First-principles data

Compound, Space group, Case, Functional, Remark, ⁹¹Zr hyperfine interaction tensor eigenvalue closest to zero [MHz], ⁹¹Zr hyperfine interaction tensor eigenvalue of second-largest magnitude [MHz], ⁹¹Zr principal hyperfine coupling constant of largest magnitude [MHz]
monoclinic ZrO2, -, "(Si_Zr–Cl_O) defect complex, charge 0, spin 1/2, on the O site with 3 Zr at a mean 2.09 Å, about C1 symmetry, nucleus: Zr with 7 O at 2.05 to 2.31 Å, 3.3 Å from the atom with the most spin", HSE06 hybrid DFT, "hardly checked against measurements for such a metal; this charge is never the stable one; much of the isotropic part may be the PAW potential's error; the isotropic part is numerically unsure by about 3 MHz; the orbital term is left out, and may be large; the isotropic part lacks core polarization", 6.59, 9.15, 11.0
HfZrO4, Pc, "F on O's site next to Y on Hf's site, polar orthorhombic phase, Hf and Zr in alternate (001) planes, charge +1, spin 1/2, on the O site with 2 Hf and 1 Zr at a mean 2.11 Å, about C1 symmetry, nucleus: Zr with 7 O at 2.09 to 2.26 Å, 2.12 Å from the atom with the most spin", HSE06 hybrid DFT, "a lower, rearranged state exists; the isotropic part is numerically unsure by about 3 MHz; the isotropic part lacks core polarization", 10.6, 10.6, 11.7
wurtzite AlN, P63mc, "(Zr_Al–S_N) defect complex, charge -1, spin 1/2, about C1 symmetry, nucleus: Zr with 4 N at 2.13 to 2.50 Å and 1 S at 2.42 Å, part of the defect and with the most spin", HSE06 hybrid DFT, "hardly checked against measurements for such a metal; the ground state is unsure; much of the isotropic part may be the PAW potential's error; the isotropic part is numerically unsure by about 3 MHz; the orbital term is left out, and may be large; the isotropic part lacks core polarization", 49.0, 52.8, 85.3
zircon (ZrSiO4), -, "F_O center, charge 0, spin 1/2, about Cs symmetry, nucleus: Zr with 7 O at 2.06 to 2.28 Å and 1 F at 2.28 Å, 3.91 Å from the atom with the most spin", HSE06 hybrid DFT, "hardly checked against measurements for such a metal; this charge is never the stable one; much of the isotropic part may be the PAW potential's error; the isotropic part is numerically unsure by about 3 MHz; the orbital term is left out, and may be large; the isotropic part lacks core polarization", 6.18, 7.33, 10.5
α-quartz SiO2, P3221, "(Zr_Si–Ge_Si) defect complex, charge -1, spin 1/2, about C1 symmetry, nucleus: Zr with 5 O at 1.92 to 2.57 Å, part of the defect, 3.15 Å from the atom with the most spin", HSE06 hybrid DFT, "a lower, rearranged state exists; the isotropic part is numerically unsure by about 3 MHz; the isotropic part lacks core polarization", -2.46, -2.71, -3.46
α-Al2O3, R-3c, "C on Al's site next to Zr on Al's site, charge +1, spin 1/2, about C3 symmetry, nucleus: Zr with 6 O at 2.00 to 2.10 Å, part of the defect, 3.07 Å from the atom with the most spin", HSE06 hybrid DFT, this charge is never the stable one; the isotropic part is numerically unsure by about 3 MHz; the isotropic part lacks core polarization, 3.36, 4.68, 4.68